Computed values

Rb2NpF7 (space group C2/c) | DFT-r2SCAN | me* along c 8.3 m_0
RbCeTiS₄ (space group P2₁/m) | r2SCAN+rVV10 | electron effective mass along [010] 20 m_0 | electron effective mass at 3° from the a axis 24 m_0
Ba₂MnNpS₅ (space group Cmc2₁) | r2SCAN+rVV10 | effective electron mass in the a direction 4.9 m_0 | me* along c 22 m_0 | electron effective mass along [010] 35 m_0
LiCo(SO₄)(OH) (space group P2₁/c) | r2SCAN+U | electron effective mass along [010] 48 m_0